{"compound": "CoNi₂", "space_group": "Cmcm", "method": "r²SCAN", "ΔH_f [eV per atom]": 0.00}
{"compound": "CsCuSc₂S₄", "space_group": "P2/m", "method": "r²SCAN+rVV10", "ΔH_f [eV per atom]": -1.75}
{"compound": "Ti2OsO6", "space_group": "P42/mnm", "method": "r²SCAN", "ΔH_f [eV per atom]": -2.52}
{"compound": "TiTa₂Nb₂Ni₁₄Te", "space_group": "P-4m2", "method": "r²SCAN", "ΔH_f [eV per atom]": -0.32}
{"compound": "NaLiZnB2O5", "space_group": "P-1", "method": "r²SCAN", "ΔH_f [eV per atom]": -2.29}
{"compound": "Ti₃C₂As", "space_group": "P-3m1", "method": "r²SCAN", "ΔH_f [eV per atom]": -0.96}
{"compound": "MoSe₂", "space_group": "P-6m2", "method": "HSE06+D3", "ΔH_f [eV per atom]": -0.71, "lab value": "MoSe2 (P63/mmc): formation enthalpy = -234.4 kJ/mol (298 K, fluorine combustion calorimetry)"}
{"compound": "Sr₅O₂(AsO₃)(AsO₄)", "space_group": "P1", "method": "HSEsol", "ΔH_f [eV per atom]": -2.47}
{"compound": "TiTa₂ON₄", "space_group": "Cmcm", "method": "HSE06", "ΔH_f [eV per atom]": -1.55}
{"compound": "Hf₃NiPdPtAlSnSb", "space_group": "Cm", "method": "r²SCAN", "ΔH_f [eV per atom]": -0.84}
{"compound": "MgSi₂O₅", "space_group": "Pnna", "method": "r²SCAN", "ΔH_f [eV per atom]": -3.00}
{"compound": "Ca₄ThB₁₀C₁₀", "space_group": "P4/m", "method": "r²SCAN", "ΔH_f [eV per atom]": -0.44}